## Hf1 Mo1 Ta2 (Immm)
DFT (r2SCAN) results
density of states at the Fermi level: 0.94 per eV per atom

## ζ-MnZn13
DFT (r2SCAN) results
density of states at the Fermi level: 0.23 per eV per atom

## Ba7 O2 Sn3 (Cmmm)
DFT (r2SCAN) results
density of states at the Fermi level: 0.21 per eV per atom

## Ba2NiAgN (P4/mmm)
DFT (r2SCAN) results
density of states at the Fermi level: 0.43 per eV per atom

## Ag1 Cs1 Pu1 S2 Se1 (P21/m)
r2SCAN+rVV10 results
density of states at the Fermi level: 0.27 per eV per atom

## Bi6 In8 Sr1 (R-3)
r2SCAN+rVV10 results
density of states at the Fermi level: 0.44 per eV per atom

## Cl3 Eu2 O1 (C2/m)
DFT (r2SCAN) results
density of states at the Fermi level: 1.58 per eV per atom

## Ag4 In2 Mg3 Zn2 (P-3m1)
DFT (r2SCAN) results
density of states at the Fermi level: 0.23 per eV per atom

## Ca3 Ga1 In2 (P-3m1)
DFT (r2SCAN) results
density of states at the Fermi level: 0.42 per eV per atom

## Cs1 F9 Zn3 (P6/mmm)
DFT (r2SCAN) results
density of states at the Fermi level: 0.36 per eV per atom

## Ru5 Si3 (Cm)
DFT (r2SCAN) results
density of states at the Fermi level: 0.57 per eV per atom

## Co2 Ni1 Pd1 (P4/nmm)
DFT (r2SCAN) results
density of states at the Fermi level: 0.77 per eV per atom

## Bi1 La4 O1 Sn1 (Cmcm)
r2SCAN+rVV10 results
density of states at the Fermi level: 0.57 per eV per atom

## ordered Sr0.25Ca0.75Si (Pmm2)
DFT (r2SCAN) results
density of states at the Fermi level: 0.35 per eV per atom

## Co2 In1 Ir2 Zn1 Zr2 (P-4m2)
DFT (r2SCAN) results
density of states at the Fermi level: 0.28 per eV per atom

## Ag2 Br9 Cd1 Cs3 (P-3m1)
r2SCAN+rVV10 results
density of states at the Fermi level: 0.22 per eV per atom

## Cr2 Mn1 Rh6 (C2/m)
DFT (r2SCAN) results
density of states at the Fermi level: 0.83 per eV per atom

## ordered W0.3125Mo0.6875 (Pm)
DFT (r2SCAN) results
density of states at the Fermi level: 0.52 per eV per atom

## As4 Ca1 Hf1 Y2 (P2/m)
DFT (r2SCAN) results
density of states at the Fermi level: 0.12 per eV per atom

## Sr2ScO4 (I4/mmm)
DFT (r2SCAN) results
density of states at the Fermi level: 0.59 per eV per atom

## SrIr4Bi12 (Im-3)
r2SCAN+rVV10 results
density of states at the Fermi level: 0.31 per eV per atom

## Ag1 Cu1 Ga2 Y2 (P3m1)
DFT (r2SCAN) results
density of states at the Fermi level: 0.38 per eV per atom

## Co1 Cr1 Ga1 Ni1 (F-43m)
DFT (r2SCAN) results
density of states at the Fermi level: 0.47 per eV per atom

## Fe8 Mo3 Ru1 (P3m1)
DFT (r2SCAN) results
density of states at the Fermi level: 0.98 per eV per atom

## Nd3 Os1 (Pnma)
DFT (r2SCAN) results
density of states at the Fermi level: 0.87 per eV per atom

## C2 Ta1 Ti1 (R-3m)
DFT (r2SCAN) results
density of states at the Fermi level: 0.28 per eV per atom

## Hf4 Sc1 Se8 (R-3m)
DFT (r2SCAN) results
density of states at the Fermi level: 0.34 per eV per atom

## Cd1 Co1 Gd4 (F-43m)
DFT (r2SCAN) results
density of states at the Fermi level: 0.66 per eV per atom

## Cs4 Pa1 S8 Y3 (R-3m)
r2SCAN+rVV10 results
density of states at the Fermi level: 0.45 per eV per atom

## Br5 La4 Re1 (C2/m)
r2SCAN+rVV10 results
density of states at the Fermi level: 0.48 per eV per atom

## La2 P4 Pd3 Rh1 (P-4m2)
DFT (r2SCAN) results
density of states at the Fermi level: 0.41 per eV per atom

## B1 C1 Pr2 (C2/m)
r2SCAN+rVV10 results
density of states at the Fermi level: 0.60 per eV per atom